Computed values

near-interface Ge DB (three O back bonds) in nitrided GeO2 on Ge(001), 5.1 Å deep in a-GeO2, measured from interface 1 / r²SCAN (remark: one site in one model; the defect moves or rebonds away from this site; the same calculation in HSE06 missed its lab check) / Fermi energy relative to the Ge VBM at which charge states +1 and 0 are equally stable: 0.14 eV